Within r2SCAN, BaRh2P2 [C2/c] is found to have a DOS(E_F) of 0.35 per eV per atom. EuFr₂F₄ [I4/mmm] was studied in r2SCAN, where its μ_0M_s equals 0.46 T and its spin polarization ratio at the Fermi level equals 90 %. URaO₄ [Pbcm] was studied in r2SCAN, where its average Bader charge of Ra equals 1.68 e, its average Bader charge of U equals 2.99 e and its average Bader charge of O equals -1.17 e. Within r2SCAN, ReTm₂B₆ [Pbam] is found to have a resistivity × MFP, worst axis of 108 ×10⁻¹⁶ Ω m².